Simulation summary

With PBEsol ΔSCF on HSE06 geometries, we obtain for a Zr atom (bonded to 6 O at 1.94 to 2.37 Å; 2.1 Å from the defect's centre; 0.4 Å into the amorphous ZrO2 from the interface) at an O vacancy (charge +2; 0.5 Å into the amorphous Al2O3 from the interface) in a stack of amorphous ZrO2 on amorphous Al2O3 (remark: atoms' shifts narrowly missed their lab check; one small model of the interface; includes a wider rearrangement of the stack) a screening part of the defect-induced Zr 3d core-level shift (same atom, with vs. without the defect) of -0.06 eV.